According to hybrid DFT (HSE06), Mg$_2$Ti [P6/mmm] has a C$_{44}$ of 36.50 GPa, a Poisson's ratio (Voigt–Reuss–Hill average) of 0.228, a polycrystalline longitudinal sound velocity of 6.688 km/s, a v$_t$ (polycrystal) of 3.969 km/s and a θ$_D$^el of 481.6 K.

According to hybrid DFT (HSE06), Bi2O2Te [I4/mmm] (-1.6% biaxial strain in the (110) plane) (remark: without LO-TO splitting) has an ω$_{max}$(Γ) of 424 cm-1.

According to sX-LDA, ordered AlP$_{0.75}$As$_{0.25}$ [Pmm2] has an average volume per atom of 20.4 Å³/atom.

At the DFT (r2SCAN) level, Co5IrNi2Si4 [I-42m] shows a density of 8.045 g/cm^3, an average nearest-neighbor distance of 2.267 angstrom, a unit-cell parameter a of 5.288 angstrom, a cell parameter along the c axis of 10.58 angstrom, an Ir–neighbour distance averaged over the 4 closest atoms of 2.331 angstrom and a Co–neighbour distance averaged over the 4 closest atoms of 2.283 angstrom.